Calculations on Sb₂SnSe₅ [P1] (-0.8% equibiaxial strain in (001)) with rVV10 yield a wavenumber of the lowest-lying optical phonon at the Brillouin zone centre (negative if imaginary) of 33.91 cm^-1.
With PBEsol, we obtain for ZnBeSeTe [P3m1] (at 1 gigapascals) (remark: doubtful: the differences between the cells may be largely numerical noise or rounding) a wavenumber of the lowest-lying optical phonon at the Brillouin zone centre (negative if imaginary) of 56.80 cm^-1.
With r2SCAN, we obtain for CrTiNa₂S₄ [P2/m] a wavenumber of the lowest-lying optical phonon at the Brillouin zone centre (negative if imaginary) of 124.4 cm^-1.
With SevenNet-0+D3(BJ) (machine-learned potential), we obtain for MgBaB₂O₅ [C2] (-1% equibiaxial strain in (100)) a wavenumber of the lowest-lying optical phonon at the Brillouin zone centre (negative if imaginary) of 113.0 cm^-1.
Calculations on C2INO [P-1] (on the lattice of C2BrNO) with SevenNet-0+D3(BJ) (machine-learned potential) (remark: doubtful: it relaxed to a cell whose proportions differ from the given one's by over 8%) yield a wavenumber of the lowest-lying optical phonon at the Brillouin zone centre (negative if imaginary) of 43.08 cm^-1.
With r2SCAN, we obtain for PdCu₄Au [F4̄3m] a wavenumber of the lowest-lying optical phonon at the Brillouin zone centre (negative if imaginary) of 61.88 cm^-1.
Calculations on ordered Ga₀.₈In₀.₂Sb [Imm2] with LDA yield a wavenumber of the lowest-lying optical phonon at the Brillouin zone centre (negative if imaginary) of 40.37 cm^-1.
Calculations on MgCN₂ (magnesium cyanamide) [R3̄m] (uniaxially strained by +1% along [0001]) with r2SCAN yield a wavenumber of the lowest-lying optical phonon at the Brillouin zone centre (negative if imaginary) of 258.6 cm^-1.
With PET-OMAD-S (machine-learned potential), we obtain for CdAg₄N₂ [R3̄m] a wavenumber of the lowest-lying optical phonon at the Brillouin zone centre (negative if imaginary) of -130.3 cm^-1.
Calculations on SnLa₃O [Pm3̄m] (-1.6% equibiaxial strain in (001)) with r2SCAN yield a wavenumber of the lowest-lying optical phonon at the Brillouin zone centre (negative if imaginary) of 97.28 cm^-1.
Calculations on Al₂Co₃Zn [P4/mmm] with PET-OMat-S (machine-learned potential) yield a wavenumber of the lowest-lying optical phonon at the Brillouin zone centre (negative if imaginary) of 153.4 cm^-1.
Calculations on RaRbF₆ [Pm3̄] with r2SCAN yield a wavenumber of the lowest-lying optical phonon at the Brillouin zone centre (negative if imaginary) of 71.19 cm^-1.
Calculations on GaCdInF₆ [P312] (+2.4% equibiaxial strain in (0001)) with PBEsol yield a wavenumber of the lowest-lying optical phonon at the Brillouin zone centre (negative if imaginary) of 53.03 cm^-1, a ⟨ε_∞⟩ of 2.857, a zero-frequency electronic refractive index (directional average) of 1.690 and a birefringence n_∥ − n_⊥ relative to the optic axis of -0.013.
Calculations on Ru₂Al₃ [P3̄m1] with PET-OMat-S (machine-learned potential) yield a wavenumber of the lowest-lying optical phonon at the Brillouin zone centre (negative if imaginary) of 150.3 cm^-1.
With N12, we obtain for Li₃H₃P₂ [Pm] a wavenumber of the lowest-lying optical phonon at the Brillouin zone centre (negative if imaginary) of -207.2 cm^-1, a ⟨ε_∞⟩ of 4.342 and a zero-frequency electronic refractive index (directional average) of 2.084.
Calculations on KBa2ReO6 [Fm-3m] with MACE-MPA-0+D3(BJ) (machine-learned potential) yield a wavenumber of the lowest-lying optical phonon at the Brillouin zone centre (negative if imaginary) of -170.3 cm^-1.